Computed values

Al2 Cu8 Ge1 (No. 12) by DFT (r2SCAN) => resistivity–mean free path product along the worst axis 10.3 ×10⁻¹⁶ Ω m²
Rh4 Ta1 Ti3 (No. 51) by DFT (r2SCAN) => imaginary dielectric function ε<sub>2</sub> (interband only) at 0.5 eV 87, imaginary dielectric function ε<sub>2</sub> (interband only) at 0.75 eV 65, imaginary dielectric function ε<sub>2</sub> (interband only) at 1 eV 43, imaginary dielectric function ε<sub>2</sub> (interband only) at 1.25 eV 28, imaginary dielectric function ε<sub>2</sub> (interband only) at 1.5 eV 26, imaginary dielectric function ε<sub>2</sub> (interband only) at 2 eV 22
NpI5 (P-1) by r²SCAN+rVV10 => Np 6d PDOS per atom integrated over occupied states 2.4, Np 5f PDOS per atom integrated over occupied states 4.0, centroid of the occupied Np 5f PDOS (E<sub>VBM</sub> = 0) -1.13 eV, I 5p PDOS per atom integrated over occupied states 5.1, centroid of the occupied I 5p PDOS (E<sub>VBM</sub> = 0) -1.72 eV
PbIn2Br2Cl2 (C2/m) by r²SCAN+rVV10 shifted to the HSE06 gap => calculated absorption edge offset above E<sub>g</sub> 0.18 eV, photon energy at which the direct absorption coefficient reaches 10 μm⁻¹ 3.36 eV, direct optical absorption coefficient α at λ = 589 nm 0.00 per μm, ideal solar cell efficiency for a 0.5 μm thick absorber with direct absorption only 12.2 %